{"compound": "Ta2In", "space_group": "I4/mmm", "system": "on the lattice of V2In", "method": "r²SCAN+rVV10", "theoretical energy gap [eV]": 0.00}
{"compound": "tetragonal Pb4CoCuAg2N2", "space_group": "I4/mmm", "method": "SevenNet-l3i5 (machine-learned potential)", "Hill shear modulus [GPa]": 11.17, "Young's modulus (Voigt–Reuss–Hill average) [GPa]": 31.62, "elastic stiffness constant C11 [GPa]": 61.71, "elastic stiffness constant C12 [GPa]": 54.20, "elastic stiffness constant C13 [GPa]": 38.25, "elastic stiffness constant C33 [GPa]": 223.1}
{"compound": "tetragonal Hf2PdCu2", "space_group": "I4/mmm", "method": "AM05", "electronic density of states near the Fermi level (within about 0.2 eV) [states/eV per atom]": 0.896}
{"compound": "orthorhombic EuMg2Ag", "space_group": "Cmcm", "method": "hybrid DFT (HSE06)", "theoretical energy gap [eV]": 0.00}
{"compound": "ScZrNi2", "space_group": "Fm-3m", "system": "on the lattice of ScZrRu2", "method": "DFT (PBEsol)", "electronic density of states near the Fermi level (within about 0.2 eV) [states/eV per atom]": 0.914, "mean Fermi velocity ⟨vF⟩ [10⁵ m/s]": 3.757, "largest local spin magnetic moment μ_spin [μ_B]": 0.000}
{"compound": "rhombohedral Mg2BiSbO6", "space_group": "R-3", "method": "DFT (LDA)", "remark": "doubtful", "harmonic mean of the directional hole effective masses [m₀]": 1.301}
{"compound": "hexagonal HfPdZn4", "space_group": "P6/mmm", "method": "OFR2", "electronic density of states near the Fermi level (within about 0.2 eV) [states/eV per atom]": 0.285}
{"compound": "Ge5C", "space_group": "P3m1", "method": "WC", "electronic density of states near the Fermi level (within about 0.2 eV) [states/eV per atom]": 0.091}
{"compound": "tetragonal GaSbSe4", "space_group": "P-42c", "method": "optB88-vdW", "B0 [GPa]": 16}
{"compound": "monoclinic In2C3N6", "space_group": "C2/m", "method": "r²SCAN+D4", "average volume per atom [Å³ per atom]": 11.5}
{"compound": "cubic Rb2PdH6", "space_group": "Fm-3m", "method": "DFT (r2SCAN)", "remark": "without LO-TO splitting", "ω_max(Γ) [cm⁻¹]": 1967}
{"compound": "orthorhombic CuGaSeTe", "space_group": "I212121", "system": "(100) in-plane biaxial strain of +2.4%", "method": "DFT (PBEsol)", "average volume per atom [Å³ per atom]": 24.5}
{"compound": "tetragonal KHBr2", "space_group": "I4/mcm", "method": "HLE17", "CBM effective mass [m₀]": 0.49}
{"compound": "monoclinic Ba2Ag2S2Se", "space_group": "C2/m", "system": "(001) in-plane biaxial strain of +3%", "method": "hybrid DFT (HSE06)", "first-shell Ba bond distance (max.) [Å]": 3.651, "ε⊥ (normal to the (001) plane) [%]": -1.335}
{"compound": "SnSe", "space_group": "I4/m", "method": "DFT (PBEsol)", "remark": "doubtful", "static dielectric constant κ": 17.8, "experiment": "SnSe (orthorhombic, distorted NaCl, Pnma): static permittivity = 45"}
{"compound": "orthorhombic Ga2Al3P4As", "space_group": "Imm2", "system": "(010) in-plane biaxial strain of -1.2%", "method": "DFT (LDA)", "theoretical direct gap Eg,dir [eV]": 1.260}
{"compound": "cubic V2MoIr", "space_group": "Fm-3m", "method": "vdW-DF2", "remark": "doubtful", "mean Fermi velocity ⟨vF⟩ [10⁵ m/s]": 2.639}
{"compound": "Pd8Al", "space_group": "I4/mmm", "method": "DFT (r2SCAN)", "average volume per atom [Å³ per atom]": 14.7}
{"compound": "Mg2Hg2Se3Te", "space_group": "P3m1", "system": "-1% biaxial strain in the (0001) plane", "method": "DFT (r2SCAN)", "minimum optical phonon frequency ω_min at the Γ point (imaginary modes negative) [cm⁻¹]": 17.78}
{"compound": "cubic K2NaCaF6", "space_group": "Fm-3m", "system": "at a pressure of 6 GPa", "method": "vdW-DF2", "electronic density of states near the Fermi level (within about 0.2 eV) [states/eV per atom]": 1.853}
{"compound": "rhombohedral CaHgI2", "space_group": "R-3m", "system": "+4.5% biaxial strain parallel to (11-20), zero out-of-plane strain", "method": "DFT (PBEsol)", "remark": "without LO-TO splitting", "ω_max(Γ) [cm⁻¹]": 205}
{"compound": "monoclinic Fr2Ga2As2O", "space_group": "C2/m", "method": "PET-MAD-S 1.6 (machine-learned potential)", "B0 [GPa]": 27}
{"compound": "B4N2PAs", "space_group": "R3m", "method": "DFT (PBEsol)", "average volume per atom [Å³ per atom]": 9.1}
{"compound": "Ca2SrTi2O7", "space_group": "I4/mmm", "method": "DFT (r2SCAN)", "static dielectric constant κ": 268.2}